First-principles data

With PET-MAD-S 1.6 (machine-learned potential), we obtain for ordered Cd0.5Zn0.5O (P-4m2) (-0.5% (100) biaxial strain) a volume of 14 Å³/atom.